The (110) surface of orthorhombic RhPtPb4 (#67) (film thickness 10.1 Å) was studied in PET-OMAD-S (machine-learned potential), where its γ_surf equals 0.58 J/m2.